Within PBEsol on HSE06 geometries, a complex of a magnesium dopant on an aluminum site and a vacancy on the aluminum sublattice in wurtzite AlN (0 charge state, spin-1, near-Cs symmetry) (remark: the ground state is unsure; may be spin-contaminated) is found to have a sum of Al atomic spin populations of 0.04 electrons, a sum of Mg atomic spin populations of 0.00 electrons and a sum of N atomic spin populations of 1.96 electrons. A complex of a hafnium dopant on an aluminum site and a vacancy on the aluminum sublattice in α-Al2O3 (spin-1 center in the 0 charge state, symmetry close to C1) was studied in DFT-HSE06, where its sum of Al atomic spin populations equals -0.03 electrons, its sum of Hf atomic spin populations equals 0.00 electrons and its sum of O atomic spin populations equals 2.03 electrons.